transfer of one hydrogen atom from H2O* to the surface, leaving OH*, on Rh(111) initially covered with 1.9 EtCp groups/nm², periodic surface cell of 1.57 square nanometres by RPBE//rev-vdW-DF2 (remark: it binds differently on the clean surface; the clean surface's cell may differ in width) => difference in gas-referenced transition-state energy between the covered and clean surfaces (covered − clean) 0.01 eV
ruthenium metal (Ru) (P63/mmc), C-F pair, with C interstitial and F substituting off-center for Ru,, 96-site cell, pair separation 3.54 Å, no common host neighbours, C with 6 and F with 3 Ru neighbours by PBEsol on rescaled r2SCAN geometries (remark: not checked against measurements; may include binding to the vacancy beside F; the interaction reaches far, so further shells and periodic images may matter) => E_b (positive if bound) 0.301 eV
amorphous Ga2O3, O atom (neighbours Ga at 1.80 Å (which has 4 O), Ga at 1.84 Å (4 O), Ga at 2.10 Å (5 O); 2.5 Å from the defect) at an O vacancy (charge 0; the missing O was bonded to 4 Ga; nearest metals Ga at 1.2 Å, Ga at 1.7 Å, Ga at 2.2 Å, Ga at 2.5 Å and Ga at 3.5 Å) by r2SCAN with half a core hole (remark: such values missed their lab check; a learned potential made the glass) => ΔE_onset (O K-edge XAS, relative to the same atom without the defect) 0.03 eV, O K-edge XANES centroid shift (same atom, with defect minus without) -0.30 eV
amorphous indium-gallium oxide (3:1 In:Ga), O atom (neighbours In at 2.13 Å (which has 6 O), In at 2.17 Å (5 O), In at 2.19 Å (5 O), In at 2.27 Å (6 O); 3.29 Å from the defect) at an O vacancy with one H 3.2 Å away (charge 0; as H on metal; the missing O was bonded to 4 In; the metals nearest to the vacant site are In at 1.9 Å, In at 2.0 Å, In at 2.4 Å, In at 3.8 Å and In at 3.8 Å) by LAK on r2SCAN geometries (remark: not checked against measurements; a learned potential made the glass; it may ionize in a larger cell; this form is never the stable one in HSE06) => oxygen-17 isotropic hyperfine coupling (HFC) -50.2 MHz, oxygen-17 principal hyperfine parameter A of smallest magnitude -43.2 MHz, intermediate-magnitude ¹⁷O A-tensor principal component -43.4 MHz, oxygen-17 principal hyperfine parameter A of largest magnitude -63.9 MHz
monoclinic zirconium dioxide, defect pair of Ti at the Zr position and F at an interstitial site, charge -2, spin 1/2, about C1 symmetry, nucleus: Zr with 7 O at 2.08 to 2.25 Å, 3.39 Å from the atom with the most spin by HSE => net spin within the atom's Voronoi cell 0.003 electrons, PAW-sphere s spin population of the atom 0.001 electrons, N_d↑ − N_d↓ in the atom's PAW sphere 0.002 electrons
fluorinated monoclinic HfO2(-111), with 18.3 F per nm², one impact of a neutral 25 eV He atom, incident along the normal, aimed at a point 0.1 Å from the highest Hf atom, on a line that passes 0.54 Å from F 1.8 Å above the top and 0.10 Å from Hf at the top, slab at 0 K by r2SCAN molecular dynamics (remark: not checked against measurements; one trajectory, not a mean) => number of broken bonds remaining in the slab 0.00
N diffusion along the coincidence interface of Ru(0001) with Si-terminated 3C-SiC(111), 4:3 surface unit cells, twist angle 30°, in-plane strain in SiC of 1.4% and 1.4% by RPBE (remark: the same calculation in r2SCAN missed its lab check; an idealized interface) => segregation energy relative to the most stable site in bulk Ru (negative = favourable) -1.79 eV
amorphous indium-zinc oxide (1:1 In:Zn), O atom (bonded to 2 In and 2 Zn; 3.49 Å from the defect) at an O vacancy holding two H (charge +2; as one H on metal and a hydroxyl; the missing O was bonded to 2 In and 2 Zn; nearest metals Zn at 1.9 Å, In at 2.1 Å, Zn at 2.6 Å, In at 3.0 Å and In at 3.6 Å) by LAK on r2SCAN geometries (remark: such values missed their lab check; a learned potential made the glass) => ¹⁷O quadrupole coupling C_Q (eQV_zz/h) 2.84 MHz
β-silicon nitride (P63/m), defect pair of Al at the Si position and Al at the Si position, charge -1, spin 1/2, about Cs symmetry, nucleus: Si with 4 N at 1.72 to 1.73 Å, 1.73 Å from the atom with the most spin by DD-PBE0 on HSE06 geometries => net spin within the atom's Voronoi cell 0.006 electrons
amorphous Al2O3 surface with 7.2 OH groups per nm², band of the bend of OH bonded to two Al (the 3rd highest in wavenumber of 4 such; one mode per cell) at the reacting site after the step O-H* + HfCl4 → O-HfCl3* + HCl, slab model with a cell area of 1.1 nm² by r2SCAN+rVV10 (remark: such values missed their lab check in r2SCAN+rVV10; one small patch, and a learned potential made the glass; other bonds also changed, which the equation doesn't show; the product may have lower forms) => harmonic normal-mode frequency 858 cm^-1, ν̃_harm with H replaced by ²H 662 cm^-1
Si0.5Ge0.5(100) with Si–OH and Ge–H on every dimer, alternating between the two sides of the row, etch step (*GeH)(*Si)2Si(OH) + HBr(g) → (*GeH)(*Si)2SiBr + H2O(g) (HBr replacing OH), initial d(Si–O) = 1.66 Å, d(Si–Si) = 2.35 and 2.36 Å, d(Si–Ge) = 2.47 Å at the reacting Si, 1.66 Å bond cleaved, 1.22 nm² supercell by r2SCAN+rVV10 (remark: this method missed its lab check on barriers; one random arrangement of the alloy) => ΔE‡ relative to the adsorbed reactants 0.65 eV, ΔE_TS vs. isolated reactants 0.19 eV, ΔE‡_rev (adsorbed products → TS) 0.90 eV
otherwise H-covered Ge(110), band of the Ge-H stretch of GeH bonded to three Ge (2 modes per cell) beside the reacting site before the step Si2H6(g) → Si2H5* + H* (at two bonded surface atoms (bare Ge and bare Ge)), 1.4 nm² cell by GGA-PBEsol => mean harmonic wavenumber weighted by IR intensity 1971 cm^-1
ZB gallium(III) arsenide, Rh at an interstitial site, minimum-energy configuration at every charge state by HSE => P_min (q = -1, E_F at VBM), lowest principal value of the elastic dipole tensor P_ij (P > 0 for expansion) 4.5 eV, intermediate principal value of the elastic dipole tensor (positive = expansive) for charge state -1, Fermi level at the VBM 4.5 eV, largest principal value of the elastic dipole tensor in charge state -1 with the Fermi level at the VBM (positive for lattice expansion) 5.4 eV
rutile TiO2 (P42/mnm), Re on Ti's site, charge 0, spin 3/2, about D2h symmetry, nucleus: Ti with 6 O at 1.92 to 2.00 Å, 2.99 Å from the atom with the most spin, mean of 2 alike by PBEsol on HSE06 geometries (remark: not checked against measurements; the sign means little, as η is near 1) => nuclear quadrupole coupling constant C_Q of ⁴⁷Ti -11.9 MHz
amorphous indium-zinc oxide (1:2 In:Zn), O atom (neighbours Zn at 2.07 Å (which has 3 O), Zn at 2.07 Å (4 O), Zn at 2.11 Å (5 O), Zn at 2.13 Å (5 O), Zn at 2.32 Å (5 O); 2.67 Å from the defect) at an O vacancy (charge 0; the missing O was bonded to 4 Zn; nearest metals Zn at 1.4 Å, Zn at 1.6 Å, Zn at 1.7 Å, Zn at 2.3 Å and Zn at 3.1 Å) by LAK ΔSCF on r2SCAN geometries (remark: not checked against measurements; a learned potential made the glass) => ΔBE(O 1s) relative to the O mean in the defect-free film -0.21 eV
bare tetragonal SrTiO3(001), SrO-ended, ordered monolayer of the sulfonic acid C6H6O3S (R-SO3H → RSO3* + H*, R = phenyl, H* on a surface anion) by BEEF-vdW on rev-vdW-DF2 geometries (remark: this kind of calculation missed its lab check; at one density or more, includes a rearrangement of the surface) => energetically most favorable coverage on a per-molecule basis (out of 2.2, 3.3 and 4.95) 2.20 molecules/nm²
α-cristobalite SiO2(101) terminated by 4.9 non-geminal single silanol groups per nm², reaction O-Ti(C5Me5)(OMe)2* + O3 → O-Ti(OMe)2(C5Me5O3)* (oxidant's insertion; following O-H* + Ti(C5Me5)(OMe)3 → O-Ti(C5Me5)(OMe)2* + MeOH; the grafted Ti is bonded to one O of the surface), 1.63 nm² simulation cell by r2SCAN+rVV10 => ΔE_ZPE of the intrinsic activation barrier (adsorbed state → TS) -0.04 eV, ZPE correction to the transition state energy, referenced to the separated reactants 0.01 eV, zero-point energy correction to the adsorption energy before reaction 0.05 eV, zero-point vibrational contribution to the energy of reaction, with the separated reactants as the zero of energy and the product as the final state 0.13 eV
amorphous Ga-Zn oxide (Ga:Zn = 1:5), O atom (neighbours Zn at 1.93 Å (which has 3 O), Zn at 1.97 Å (4 O), Zn at 2.01 Å (4 O), Zn at 2.02 Å (4 O); 2.79 Å from the defect) at an O vacancy (charge 0; the missing O was bonded to 5 Zn; nearest metals Zn at 1.9 Å, Zn at 2.0 Å, Zn at 2.1 Å, Zn at 2.4 Å and Zn at 2.6 Å), 1 eV broadening, energy scale calibrated to ZnO's measured peak by LAK with a full core hole on r2SCAN geometries (remark: not checked against measurements; a learned potential made the glass) => O K-edge σ_abs at peak 1 of 3 1.02 Mb, maximum cross-section σ_max of O K-edge absorption peak 2 of 3 0.92 Mb, peak absorption cross section σ_peak at the oxygen K edge (3rd peak out of 3) 0.46 Mb
HZO (HfZrO4) (Pc), defect pair of Al at the Zr position and W at the Hf position, alloy with ordered site occupancies, energetically preferred defect structure taken separately for each charge by DD-r2SCAN (remark: the supercell may bias an open shell's anisotropy; not checked against measurements) => P_min (q = -1, E_F at VBM), lowest principal value of the elastic dipole tensor P_ij (P > 0 for expansion) -12.7 eV, intermediate principal value of the elastic dipole tensor (positive = expansive) for charge state -1, Fermi level at the VBM -9.9 eV, largest principal value of the elastic dipole tensor in charge state -1 with the Fermi level at the VBM (positive for lattice expansion) 1.4 eV
polar orthorhombic (space group No. 29) HfO2 co-substituted with Gd (12.5% of cation sites) and Si (6.25% of cation sites) plus compensating O-site vacancies (3.12% of O sites), zero stress, single Hf26Gd4Si2O62 SQS, homogeneous polarization switching via the tetragonal phase by r2SCAN+rVV10 (remark: the polar phase is strongly distorted; includes an atom's hop to another site; the tetragonal structure is distorted) => mean anion displacement between the two polarization states, relative to the cations 0.422 angstrom, effective charge per anion over the polarisation reversal path -1.94 e
Ge-Si bond oxidation by H2O2 + NH3 in water (SiGe, cluster model GeH2(OH)-SiH3), 1 mol dm⁻³ preassociated etchant, 3 further water molecules treated explicitly, oxidation in more than one elementary step by ωB97M-V/SMD//B3LYP-D4 (remark: this method missed its lab check) => electronic energy of the entrance-channel complex relative to the separated-reactant asymptote -30.4 kJ/mol, E_el(TS1, Si-O formation) − E_el(separated reactants) -13.8 kJ/mol, E(Int) − E(separated reactants), bond intact -25.7 kJ/mol, electronic energy of the second transition state relative to the separated reactants (Ge-O forms, Ge-Si breaks, O-O breaks and 2 H transfers) 7.0 kJ/mol, electronic energy of the product complex relative to the isolated reactants -491.9 kJ/mol
otherwise H-covered 3C-SiC(001)-2×1, reaction H2O(g) → OH* + H* (dissociative adsorption) at the two atoms of one dimer (bare Si and bare Si), 1.52 nm² simulation cell by transition-state theory on RPBE//r2SCAN+rVV10 (remark: r2SCAN+rVV10 missed its lab check on barriers) => base-10 logarithm of the per-site rate (s⁻¹, per free site) of barrier crossing from the gas at 1 Torr and 1350 °C 3.4, base-10 logarithm of the per-site rate (s⁻¹, per free site) of barrier crossing from the gas at 1 Torr and 1600 °C 3.3, log10[k(1100 °C)/s⁻¹], starting from the adsorbed state 12.4, log10[k(1350 °C)/s⁻¹], starting from the adsorbed state 12.5, log10[k(1600 °C)/s⁻¹], starting from the adsorbed state 12.6
aqueous conversion of [Mn(C5H7O2)(OH)(H2O)2] (distorted trigonal bipyramidal, sextet, ligand bound by 2 carbonyl O) to [Mn(C5H7O2)(OH)(H2O)] (tetrahedral, sextet, ligand bound by 2 carbonyl O), balanced by liquid water; ligand, in any protonation state: acetylacetonate by r2SCAN-D4/SMD//B3LYP-D4 with no outer waters (remark: not checked against measurements) => standard Gibbs free energy change at 25 °C 6.6 kJ/mol
a-As2Se3, one CH4 molecule, at the top of the barrier in one periodic cell's bottleneck, closest contact 2.49 Å between H of the gas and As of the glass, opening centred 1.76 Å from the nearest atom of the undisturbed structure by r2SCAN+rVV10 (remark: a learned potential made the glass; one of the path's saddles is unconfirmed, so the barrier may be too low; a lower path may be missing) => harmonic vibrational frequency of the guest's highest mode with the glass atoms frozen 3170 cm^-1, rigid-host harmonic frequency ω of guest mode 2 (in descending order of frequency) 3140 cm^-1, rigid-host harmonic frequency ω of guest mode 3 (in descending order of frequency) 3110 cm^-1, harmonic vibrational frequency of the guest's 4th highest mode with the glass atoms frozen 2990 cm^-1, harmonic vibrational frequency of the guest's 5th highest mode with the glass atoms frozen 1530 cm^-1, harmonic vibrational frequency of the guest's 6th highest mode with the glass atoms frozen 1500 cm^-1
ZrHI3_ads + H_ads → ZrI3_ads + H2_ads on the Al-terminated D023-ZrAl3(110) surface by RPBE//rev-vdW-DF2 (remark: this method puts whole depositions too far uphill) => ΔE_r (each adsorbed species calculated separately) 0.75 eV
the gas-phase dissociative ionization e⁻ + NiMe2(cod) → NiMe2⁺ + cod + 2 e⁻, cod: 1,5-cyclooctadiene by B2GP-PLYP-D3(BJ)//ωB97X-D3(BJ) (remark: not checked against measurements; spin-contaminated) => thermodynamic threshold energy at 0 K 10.11 eV
Mo at the Σ3 (111)[1-10] symmetric tilt grain boundary in fcc Ir, one solute atom per 0.77 nm² by RPBE (remark: the same calculation in r2SCAN missed its lab check) => segregation energy at the most stable site, relative to a substitutional site in bulk Ir (negative = favorable segregation) -0.07 eV
B1-phase ZnO with Li occupying 4.17% and Y occupying 4.17% of cation sites, zero pressure, one Zn44Li2Y2O48 SQS by HSE06 on r2SCAN+rVV10 geometries (remark: the same calculation in r2SCAN+rVV10 missed its lab check) => energy relative to the wurtzite phase 216.8 meV per formula unit
A-type lanthana, defect pair of F at the O position and Zr at the La position, charge -1, spin 1/2, on the O site with 6 La at a mean 2.73 Å, about C1 symmetry, nucleus: La with 7 O at 2.30 to 2.92 Å, 3.68 Å from the atom with the most spin by r2SCAN on HSE06 geometries (remark: the cell is far too small for this state) => net spin within the atom's Voronoi cell 0.087 electrons
GeAsSe (Pnna), Bi on Se's site by r2SCAN+rVV10 with HSE06 band edges (remark: this method missed its lab check on levels) => zero-phonon line (ZPL) for hole capture at q = -1 1.47 eV, lattice relaxation energy for hole capture by the -1 charge state 0.13 eV, mean phonon energy ħω for hole capture at q = -1 23 meV, lower bound on the electron–phonon coupling strength (Huang–Rhys S) for hole capture at defect charge -1 5.5, classical barrier height E_b for nonradiative h⁺ capture at q = -1 3.53 eV, full width at half maximum of the emission band at room temperature for hole capture at charge -1 0.20 eV
B4 zinc(II) oxide, Co at the Zn position, N↑ − N↓ equivalent to 4 μB at q = +1 and 3 μB at q = 0 by HSE (remark: from an extrapolated curve; such barriers missed their lab check, and real ones can be far lower) => classical barrier to hole trapping by the defect in charge state 0, from configuration-coordinate curves 0.01 eV
overall deposition reaction MoCl5(g) + 3/2 Si3H8(g) → MoSi2(s) + 5/2 SiCl2(g) + 6 H2(g) by rev-vdW-DF2 (remark: this method missed its lab check, putting depositions too far uphill) => ΔE_el for the reaction -1.88 eV, thermodynamic driving force as ΔG of reaction at 200 °C, each gas at 1 bar -5.42 eV, thermodynamic driving force as ΔG of reaction at 300 °C, each gas at 1 bar -6.07 eV, thermodynamic driving force as ΔG of reaction at 400 °C, each gas at 1 bar -6.74 eV